DFT results

We ran r2SCAN meta-GGA on ordered GaP$_{0.5}$As$_{0.5}$ [P3m1, trigonal] (applied [11$\bar{2}$0]–[1$\bar{1}$00] shear of +3.38%) and found that its strain energy is 4.061 meV/atom and its shear stress τ is 1.792 GPa.
We ran DFT (PBEsol) on HfTa$_2$WO$_{10}$ [P4mm, tetragonal] (applied [110]–[001] shear of +5.4%) and found that its strain energy is 1.534 meV/atom and its shear stress τ is 0.979 GPa.